DFT results

formula & symmetry & case & method & result \\
\hline
MgMoB₄ & Immm, #71 & (112) facet, slab: large & r²SCAN & r2SCAN-calculated hydrogen adsorption energy ΔE_H -0.97 eV; r2SCAN-calculated nitrogen adsorption energy ΔE_N -1.07 eV; difference in adsorption energies (H minus N) at the r²SCAN level 0.10 eV \\
aluminum titanium nitride Al$_2$TiN$_2$ & #187 & - & r²SCAN & V/N 11.0 Å³ per atom \\
Er$_3$PdCu intermetallic & #146 & (2$\bar{1}$$\bar{1}$6)-oriented surface & r²SCAN & surface energy per unit area 1.16 J/m2 \\
Zn$_2$Ge$_2$Te$_5$ & #164 & (10$\bar{1}$2)-oriented surface & r2SCAN+rVV10 & surface energy per unit area 0.33 J/m2 \\